Within HSE06, Am(BF4)2 [No. 12] is found to have a computed VBM–CBM gap of 3.34 eV.
Within r²SCAN, AgSCN [No. 15] is found to have a n(Ag 4d) per atom summed over filled states of 9.8, a centroid of the occupied Ag 4d PDOS (E_VBM = 0) of -3.13 eV, a n(C 2p) per atom summed over filled states of 2.1, a centroid of the occupied C 2p PDOS (E_VBM = 0) of -4.94 eV, a n(N 2p) per atom summed over filled states of 3.7 and a centroid of the occupied N 2p PDOS (E_VBM = 0) of -4.53 eV.
Within r2SCAN+rVV10, SrCa2Sn3Te6 [C2/m] is found to have a computed smallest valence-to-conduction band separation at the same k-point of 1.36 eV and a computed energy gap including spin-orbit interaction of 1.15 eV.
Mn2Pt5Sn [No. 55] was studied in r²SCAN, where its Vzz(Mn) equals -1.50 ×10²¹ V/m², its (Vxx − Vyy)/Vzz at the Mn site equals 0.85, its magnitude of the Mn quadrupole coupling constant equals 12.0 MHz, its max. NQR freq. (Mn) equals 3.25 MHz, its Vzz(Sn) equals 7.13 ×10²¹ V/m² and its (Vxx − Vyy)/Vzz at the Sn site equals 0.42.
Ba2UO4 [No. 55] was studied in r2SCAN+U, where its Vzz(Ba) equals -12.2 ×10²¹ V/m², its (Vxx − Vyy)/Vzz at the Ba site equals 0.12, its magnitude of the Ba quadrupole coupling constant equals 69.4 MHz and its max. NQR freq. (Ba) equals 34.8 MHz.
Within r2SCAN+U, BaNbV2O8 [No. 12] is found to have a n(O 2p) per atom summed over filled states of 4.8 and an EF-referenced center of mass of the occupied O 2p partial DOS of -5.17 eV.
Cu3P [No. 164] was studied in r²SCAN, where its Cu-3d N(EF) per eV per Cu atom equals 0.042 and its P-3p N(EF) per eV per P atom equals 0.17.
Within r²SCAN, Ba4SrIr [No. 12] is found to have a nearest-neighbour Ir–Ir distance of 2.68 angstrom, a NN Ba–Ir separation of 2.90 angstrom and a NN Ba–Sr separation of 4.35 angstrom.
The 119Sn Mössbauer spectrum of K3Pu3SnS8 [R-3m] was studied in r2SCAN+rVV10, where its Sn isomer shift relative to CaSnO3 or SnO2 equals 1.70 mm/s, its QS(Sn) equals 0.08 mm/s, its Vzz(Sn) equals -0.92 ×10²¹ V/m² and its (Vxx − Vyy)/Vzz at the Sn site equals 0.00.
Within r²SCAN, La5Pd5Zn2 [No. 12] is found to have a computed VBM–CBM gap of 0.00 eV.
ScMnPd14 [P4/mmm] was studied in r²SCAN, where its NN Mn–Pd separation equals 2.76 angstrom, its nearest-neighbour Pd–Pd distance equals 2.76 angstrom and its NN Sc–Pd separation equals 2.77 angstrom.
VNi6Cu2 [No. 189] was studied in r²SCAN, where its volume-normalized absorption cross section of a small nanosphere in water (400–700 nm) equals 12 μm²/μm³ and its volume-normalized absorption cross section of a small nanosphere in water (700–1350 nm) equals 3.4 μm²/μm³.
C9H18N2O2 [No. 2] was studied in r2SCAN+rVV10, where its DOS effective mass md* of the conduction band equals 3.5 m_0, its NC (300 K) equals 1.6e+20 per cm³, its energy separation to the next conduction band equals 0.36 eV, its hole mass equals 15 m_0, its m*_DOS,h equals 9.1 m_0 and its effective density of states at the valence band edge at 300 K equals 6.9e+20 per cm³.
Within r²SCAN, La2AgPdO6 [No. 2] is found to have a ΔHf of -2.08 eV/atom.
Within r²SCAN, ZrTaNb4 [No. 12] is found to have a reflectivity for light of wavelength 450 nm of 52 %, a reflectivity for light of wavelength 550 nm of 52 %, a reflectivity for light of wavelength 633 nm of 57 % and a reflectivity for light of wavelength 650 nm of 59 %.
Within r²SCAN, ordered Mg2.5Zn0.5Pd [No. 55] is found to have a reflectivity for light of wavelength 450 nm of 69 %, a reflectivity for light of wavelength 550 nm of 75 %, a reflectivity for light of wavelength 633 nm of 77 % and a reflectivity for light of wavelength 650 nm of 77 %.
Pd3Cu3In2 [Pmmm] was studied in r²SCAN, where its bulk modulus K equals 147 GPa.
Within r²SCAN, Cu2Au3Al [No. 65] is found to have a reflectivity for light of wavelength 450 nm of 50 %, a reflectivity for light of wavelength 550 nm of 64 %, a reflectivity for light of wavelength 633 nm of 82 % and a reflectivity for light of wavelength 650 nm of 84 %.
C9H13NO10 [P-1] was studied in r2SCAN+rVV10, where its E above hull equals 132 meV/atom, its crystal binding energy relative to isolated atoms equals 4.77 eV/atom and its theoretical density equals 1.69 g/cm³.
Within r²SCAN, Y3Zr3NbN8 [No. 166] is found to have a Vzz(Y) of -4.89 ×10²¹ V/m², a (Vxx − Vyy)/Vzz at the Y site of 0.53, a Vzz(Zr) of 2.10 ×10²¹ V/m², a (Vxx − Vyy)/Vzz at the Zr site of 0.64, a magnitude of the Zr quadrupole coupling constant of 8.95 MHz and a max. NQR freq. (Zr) of 2.51 MHz.
Nb2RhIrSn2 [No. 6] was studied in r²SCAN, where its mean Bader atomic volume of niobium equals 15.4 Å^3, its mean Bader atomic volume of rhodium equals 21.6 Å^3, its mean Bader atomic volume of iridium equals 24.5 Å^3 and its mean Bader atomic volume of tin equals 20.7 Å^3.
Sr2Pd2Ga3 [C2/m] was studied in r²SCAN (remark: metallic, and in good metals electrons carry most of the heat), where its K/G equals 2.22, its longitudinal wave speed cL equals 4.04 km s⁻¹, its shear-wave speed cs equals 2.14 km s⁻¹, its Debye sound velocity vD equals 2.40 km s⁻¹, its Debye temperature θD equals 254 K and its glass limit of κ_lat equals 0.59 W/(m·K).
Ti2Co3Ni3 [No. 47] was studied in r²SCAN, where its reflectivity for light of wavelength 450 nm equals 62 %, its reflectivity for light of wavelength 550 nm equals 68 %, its reflectivity for light of wavelength 633 nm equals 67 % and its reflectivity for light of wavelength 650 nm equals 66 %.
ZnNi2O4 [No. 1] was studied in r2SCAN+U, where its me* equals 1.70 m_0.
Within r²SCAN, Tb2CoGe2 [C2/m] (remark: metallic, and in good metals electrons carry most of the heat) is found to have a K/G of 1.57, a longitudinal wave speed cL of 4.37 km s⁻¹, a shear-wave speed cs of 2.57 km s⁻¹, a Debye sound velocity vD of 2.84 km s⁻¹, a Debye temperature θD of 312 K and a glass limit of κ_lat of 0.72 W/(m·K).
BaAu2SnBi [I-4m2] was studied in r2SCAN+rVV10, where its elastic constant C11 equals 88.1 GPa, its elastic constant C12 equals 49.3 GPa, its elastic constant C13 equals 61.4 GPa, its elastic constant C33 equals 79.1 GPa, its elastic constant C44 equals 15.1 GPa and its elastic constant C66 equals 28.0 GPa.
Sr3Rh2Ga9 [No. 71] was studied in r²SCAN, where its NN Rh–Ga separation equals 2.51 angstrom, its nearest-neighbour Ga–Ga distance equals 2.65 angstrom and its NN Sr–Ga separation equals 3.20 angstrom.
Mg3Rh [No. 59] was studied in r²SCAN, where its D(EF) equals 0.40 per eV per atom.
Within r²SCAN, BaCoRuGe2 [I-4m2] is found to have a shear elastic modulus of 43.0 GPa, a Young's modulus (Y) of 106 GPa, a Poisson's coefficient ν of 0.23, a theoretical density of 7.19 g/cm³, an incompressibility K of 58.9 GPa and an elastic anisotropy (universal index) of 1.1.
NaNdGa4Se8 [Fddd] was studied in r2SCAN+rVV10, where its mean Bader atomic volume of sodium equals 10.2 Å^3, its mean Bader atomic volume of neodymium equals 20.5 Å^3, its mean Bader atomic volume of gallium equals 14.0 Å^3 and its mean Bader atomic volume of selenium equals 32.8 Å^3.
Within r²SCAN, BaAu4Ga2Al [No. 166] is found to have a NN Au–Ga separation of 2.59 angstrom, a NN Au–Al separation of 2.60 angstrom and a NN Ba–Au separation of 3.45 angstrom.
Hf4V2C3S3 [No. 15] was studied in r²SCAN, where its net magnetization equals 0.00 μB/atom.